TiNbSi3C5 (P3m1, no. 156) | SevenNet-0 (machine-learned potential) | C44 56.30 GPa | isotropic Poisson ratio (VRH) 0.338 | polycrystalline P-wave velocity 8.453 km/s | polycrystalline transverse sound velocity 4.181 km/s | Debye temperature from elastic wave velocities 616.1 K
RuRh2Al3 (P4/mmm) | r2SCAN | resistivity ρ at 300 K 5.2 uOhm cm